Computed values

monoclinic molybdenum oxide (MoO2) (space group C2/m, #12); r²SCAN+U; volumetric mass density: 5.73 g cm⁻³; E_hull (compound itself excluded from the hull): 77 meV atom⁻¹; total density of states (TDOS) at E_F: 0.10 per eV per atom; vs measured: MoO2 (monoclinic, P21/c): density 6.34 g/cm³
Sr2NiTeO6 (space group P-1); r²SCAN; volumetric mass density: 6.15 g cm⁻³; E_hull (compound itself excluded from the hull): -35 meV atom⁻¹; atomisation energy per atom: 4.89 eV atom⁻¹; vs measured: Sr2NiTeO6 (monoclinic distorted perovskite, C2/m): density 6.15 g/cm³ (X-ray density, X-ray diffraction)
tetragonal cesium neodymium ruthenium arsenide (CsNdRu4As4) (space group P4/mmm, #123); r²SCAN; volumetric mass density: 7.56 g cm⁻³; E_hull (compound itself excluded from the hull): 7 meV atom⁻¹; total density of states (TDOS) at E_F: 0.38 per eV per atom
monoclinic scandium tungsten oxide (ScWO4) (space group Cm, #8); r²SCAN+U; volumetric mass density: 6.90 g cm⁻³